Calculations on an extra Zn atom in amorphous SiOCN with 11% H (charge +2, Fermi level at mid-gap, mean over cells' lowest sites) with PBEsol on r2SCAN geometries (remark: not checked against measurements; the glass is a bond-switching model) yield a solution energy (against bulk Zn) of 3.08 eV and a solution energy (against a free Zn atom) of 1.50 eV.
Calculations on Sn incorporated on the Mo sublattice (Sn_Mo) in MoN (Pnma) with optB86b-vdW on r2SCAN geometries (remark: not checked against measurements; the perfect host can distort, which makes this less sure) yield a solution energy (against bulk Sn and bulk Mo) of 4.23 eV.
Calculations on Sn incorporated on the Zr sublattice (Sn_Zr) in Si₂Zr (Cmcm) with optB86b-vdW on r2SCAN geometries (remark: not checked against measurements) yield a solution energy (against bulk Sn and bulk Zr) of 4.94 eV.
Calculations on an extra Sn atom in PSG with P:Si = 1:8 (charge state q = +1, electron chemical potential at midgap, average over the cells' most stable sites) with HSE06 on r2SCAN geometries (remark: not checked against measurements; the glass is a bond-switching model) yield a solution energy (against a free Sn atom) of -1.23 eV.
With RPBE on rescaled r2SCAN geometries, we obtain for Cl at an interstitial site (Clᵢ) in MoP (P6̄m2) (most favorable position, Cl surrounded by 3 Mo and 6 P atoms, with respect to Cl in gaseous Cl₂) (remark: not checked against measurements) a solution energy (without zero-point energy) of 6.62 eV and a solution energy (with zero-point energy from r2SCAN) of 6.68 eV.
With RPBE on r2SCAN geometries, we obtain for interstitial Ru in RhSi (Pnma) (remark: not checked against measurements; it pushes an atom of Rh off its site) a solution energy (against bulk Ru) of 2.85 eV.
With optB86b-vdW on r2SCAN geometries, we obtain for Co incorporated on the Zr sublattice (Co_Zr) in CZr (Fm3̄m) (remark: not checked against measurements) a solution energy (against bulk Co and bulk Zr) of 5.61 eV.
Calculations on an extra Ni atom in porous organosilicate glass (SiCOH) with two methyl groups to three Si (charge 0, mean over cells' lowest sites) with r²SCAN (remark: not checked against measurements; the glass is a bond-switching model) yield a solution energy (against bulk Ni) of 2.94 eV and a solution energy (against a free Ni atom) of -1.65 eV.
Calculations on interstitial Ni in amorphous In₂O₃ (charge state q = +3, electron chemical potential at midgap, average over the cells' most stable sites) with DD-PBE0 on r2SCAN geometries (remark: not checked against measurements; a learned potential made the glass) yield a solution energy (against a free Ni atom) of -6.37 eV.
With r²SCAN, we obtain for interstitial Sn in amorphous TaB₂ (optimized from starting points in the largest free-volume pockets, avg. over sites) (remark: not checked against measurements; a learned potential made the glass) a solution energy (against bulk Sn) of 3.95 eV.
Calculations on interstitial Cr in Ni3Si (Pm-3m) with PBEsol on r2SCAN geometries (remark: not checked against measurements; it pushes an atom of Ni off its site) yield a solution energy (against bulk Cr) of 4.54 eV.
With optB86b-vdW on r2SCAN geometries, we obtain for Ru incorporated on the Ti sublattice (Ru_Ti) in SiTi (Pnma) (remark: not checked against measurements) a solution energy (against bulk Ru and bulk Ti) of 1.55 eV.
With RPBE on r2SCAN geometries, we obtain for Y incorporated on the Sc sublattice (Y_Sc) in AlSc (Pm3̄m) (element-rich limits at μi = μi(pure element) or where a vacancy formation energy reaches zero, other compounds neglected) (remark: not checked against measurements) a solution energy (Sc-rich, Y from bulk Y) of 0.21 eV and a solution energy (Al-rich, Y from bulk Y) of -0.65 eV.
Calculations on interstitial B in amorphous Ti₃₈B₂₅N₃₇ (optimized from starting points in the largest free-volume pockets, avg. over sites) with RPBE on r2SCAN geometries (remark: not checked against measurements; a learned potential made the glass) yield a solution energy (against bulk B) of 0.40 eV.
With PBEsol on rescaled r2SCAN geometries, we obtain for argon trapped by the aluminum vacancy in AlCo (Pm3̄m) (Ar surrounded by 8 Co and 6 Al, including the cost of creating the vacancy, relative to gas-phase Ar and pure elemental Al) (remark: not checked against measurements; run without spin, though r2SCAN would give the crystal moments) a solution energy (without zero-point energy) of 9.23 eV and a solution energy (with zero-point energy from r2SCAN) of 9.27 eV.
Calculations on Ti on Si's site in NbSi2 (P6222) with r²SCAN (remark: not checked against measurements) yield a solution energy (against bulk Ti and bulk Si) of 0.94 eV.
With r²SCAN, we obtain for P trapped at a vacancy of N in TiAlN2 (I41/amd) (P next to 3 Al and 3 Ti, including the vacancy's formation, P taken from P2 gas, removed N referred to the pure element) (remark: not checked against measurements) a solution energy (without zero-point energy) of 4.49 eV and a solution energy (with zero-point energy) of 4.55 eV.
With optB86b-vdW on r2SCAN geometries, we obtain for Ni incorporated on the Pt sublattice (Ni_Pt) in Al₂Pt (Fm3̄m) (remark: not checked against measurements) a solution energy (against bulk Ni and bulk Pt) of 1.35 eV.
With PBEsol on r2SCAN geometries, we obtain for one excess Au atom in hydrogenated a-SiCN at 39 at.% H (charge state q = -1, electron chemical potential at midgap, average over the cells' most stable sites) (remark: not checked against measurements; the glass is a bond-switching model) a solution energy (against bulk Au) of 1.22 eV and a solution energy (against a free Au atom) of -2.51 eV.
With RPBE on r2SCAN geometries, we obtain for Mn incorporated on the B sublattice (Mn_B) in B₂Ti (P6/mmm) (element-rich limits at μi = μi(pure element) or where a vacancy formation energy reaches zero, other compounds neglected) (remark: not checked against measurements; may not be converged with the cell's size) a solution energy (Ti-rich, Mn from bulk Mn) of 4.21 eV and a solution energy (B-rich, Mn from bulk Mn) of 5.77 eV.
Calculations on Pt incorporated on the C sublattice (Pt_C) in CMo (P6̄m2) with RPBE on r2SCAN geometries (remark: not checked against measurements) yield a solution energy (against bulk Pt and diamond) of 6.74 eV.
Calculations on Cu at an interstitial site (Cuᵢ) in Ni₂Si (Pnma) with optB86b-vdW on r2SCAN geometries (remark: not checked against measurements) yield a solution energy (against bulk Cu) of 3.53 eV.
Calculations on Ag on N's site in NbN (P-6m2) with PBEsol on r2SCAN geometries (remark: not checked against measurements) yield a solution energy (against bulk Ag and N2) of 11.46 eV.
With PBEsol on r2SCAN geometries, we obtain for Au at an interstitial site (Auᵢ) in RuSi (Pm3̄m) (remark: not checked against measurements; it pushes an atom of Si off its site) a solution energy (against bulk Au) of 8.47 eV.